Q: What does HSE06-D3(BJ)//r2SCAN+rVV10 give for the reaction O-H* + MoO2Cl2 → O-MoO2Cl* + HCl at a full inhibitor layer of trimethoxy(propyl)silane (bound by Si(nPr)(OMe)3 + H* → SiC5H13O2* + CH4O; 2.5 per nm²) on amorphous HfO$_2$ surface with an OH density of 6.7 nm⁻² (1.19 nm² cell) (remark: not checked against measurements; from a constrained structure, not a true saddle; one patch of a glass that a learned potential made)?
A: The saddle-point energy relative to the isolated reactants is 0.62 eV, the ΔE‡ (from the adsorbed state) is 1.12 eV and the increase in TS energy caused by the inhibitor, relative to the uninhibited surface, each at its best site is 1.78 eV.

Task: estimate the r2SCAN ΔSCF on r2SCAN+rVV10 geometries result for a C atom (bonded to 3 H and Pt; C-Pt 2.10 Å) of intact adsorbed Pt(MeCp)Me3 on bare Si(100), with buckled dimers (p(2×2)) (coverage 0.85 per nm²) (remark: its lab check passed, but had no case like this; partly dissociated, with a bond stretched by over 18%; at best metastable, as a reacted form is lower; a charge-transfer final state, so the main line may lie higher).
Answer: binding energy E$_b$ of the carbon 1s level with respect to the vacuum level of the surface without adsorbates (calibrated to one measured line) 288.25 eV

Q: What does a collision-limit estimate on r2SCAN-D4//PBE0-D3(BJ) give for the gas-phase reaction Se(SiH3)2 → Se(SiH3) + SiH3 (remark: not checked against measurements)?
A: The upper limit of log10 k∞ (k∞ in s⁻¹) at 200 °C is -15.7, the upper limit of log10 k∞ (k∞ in s⁻¹) at 300 °C is -9.9 and the upper limit of log10 k∞ (k∞ in s⁻¹) at 400 °C is -5.7.

Task: estimate the r2SCAN ΔSCF on r2SCAN+rVV10 geometries result for an O atom (in C5H14AlO; bonded to H, C and Al; donating an H bond to O) of reacted AlMe2(OiPr) (turned into C5H14AlO (with H from the slab, on O)) on fully oxygen-covered TiN(111), with the O adatoms extending the N sublattice and a third of them carrying H (coverage 1.08 per nm²) (remark: not checked against measurements; an idealized termination; other products may be lower; the hole is probably overscreened in this small cell).
Answer: core-level O 1s binding-energy shift (relative to O bonded to C and Al in gaseous AlMe2(OiPr), after adding the adsorbate-free surface's work function) 0.37 eV and final-state (screening) part of the O 1s shift (relative to O bonded to C and Al in gaseous AlMe2(OiPr), after adding the adsorbate-free surface's work function) -1.27 eV

Task: estimate the r2SCAN + a Boltzmann size-effect model result for LaPd in Cmcm ((110) top surface, current in that plane and perpendicular to [001], single crystal with fully diffuse surfaces) (remark: not checked against measurements; its bulk resistivity comes from a calculation that missed its lab check).
Answer: electrical resistivity as a 5 nm thin film at 295 K 44.2 μΩ cm, electrical resistivity as a 10 nm thin film at 295 K 36.8 μΩ cm and electrical resistivity as a 20 nm thin film at 295 K 33.1 μΩ cm

Q: What does HSE06 on r2SCAN geometries give for an O atom (bonded to 2 In, 1 Ga and 1 Zn; 2.61 Å from the defect) at an O vacancy holding one H (charge -1; as H on metal; the missing O was bonded to 3 In and 1 Ga; nearest metals In at 1.6 Å, In at 1.8 Å, In at 2.2 Å, Zn at 3.5 Å and Ga at 3.6 Å) in amorphous InGaZnO4 (remark: such values missed their lab check; a learned potential made the glass; metals trap two of the electrons, and in HSE06 such forms are almost never as stable as charge +1)?
A: The C_Q (e²qQ/h) of ¹⁷O is -1.09 MHz.

Q: What does LAK + Landauer transport give for the Σ61 (954)[-111] symmetric tilt grain boundary in bcc Ta (remark: the same calculation in r2SCAN missed its lab check; may depend on the cell's size)?
A: The AR is 0.557 fΩ m², the electron reflection coefficient R (mean) is 47.8 % and the Landauer conductance per unit cross-sectional area is 0.8578 ×10¹⁵ S/m².

Q: What does PBEsol on HSE06 geometries give for O on N's site next to a vacancy of Ga in wurtzite GaN in P63mc (charge 0, spin 1, about Cs symmetry, nucleus: Ga with 4 N at 1.88 to 1.99 Å, 4.68 Å from the atom with the most spin) (remark: the ground state is unsure)?
A: The ⁶⁹Ga quadrupole coupling constant is -20.4 MHz and the N↑ − N↓ in the atom's Voronoi cell is 0.003 electrons.

Task: estimate the RPBE result for interstitial C at the Σ27 35.4° asymmetric GB (1 -4 1)/(-11 -4 5) in fcc Rh (site ranked 92 of 129 from the most stable by a learned potential, 1.09 solute atoms per nm²) (remark: not checked against measurements).
Answer: segregation energy E$_{seg}$, referenced to the lowest-energy site in bulk Rh (negative means segregation is favorable) 0.29 eV

Q: What does r2SCAN give for a Zn atom (bonded to 3 O and 1 H; to 4 O without the defect; 1.67 Å from the defect) at interstitial H (charge -1; as H on metal; nearest metals Zn at 1.6 Å, Zn at 1.7 Å, Ga at 3.1 Å, In at 3.3 Å and In at 3.3 Å) in amorphous multicomponent oxide with In, Ga and Zn cations in a mole ratio of 3:1:2 (remark: such values missed their lab check; a learned potential made the glass; usually not the lowest form at this charge)?
A: The nuclear quadrupole coupling constant C_Q of ⁶⁷Zn is -17.5 MHz and the EFG asymmetry parameter η is 0.18.

Task: estimate the ωB97X-D3(BJ) result for gaseous MoCl3⁻ (quintet, anion of: molybdenum trichloride).
Answer: ZPVE 0.071 eV

Task: estimate the HSE06 result for Gd,Ta-codoped polar orthorhombic ZrO$_2$ (Pca2₁) with 12.5% Gd and 12.5% Ta on the cation sites (stress-free, one quasi-random Zr24Gd4Ta4O64 cell, single domain, axis 1 the long one and 3 along the polarization as counted from fluorite) (remark: not checked against measurements; uncertain, as one strain is very soft).
Answer: piezoelectric coefficient d$_{33}$ -4.3 pm/V, piezoelectric coefficient d$_{31}$ -16.7 pm/V, piezoelectric coefficient d$_{32}$ -2.1 pm/V, piezoelectric coefficient d$_{15}$ -10.2 pm/V and piezoelectric coefficient d$_{24}$ 8.3 pm/V